Simulation summary

* triclinic Li2Si3GeAs6 (P1): r2SCAN meta-GGA shear modulus (Hill average) 30.07 GPa, Young's modulus (Hill average) 76.31 GPa, energy of mixing from LiGe2As3 and LiSi2As3 in the Imm2 structure -0.056 meV/atom, Poisson's ratio (Hill average) 0.269, longitudinal speed of sound in a polycrystal 4.923 km/s, transverse speed of sound in a polycrystal 2.768 km/s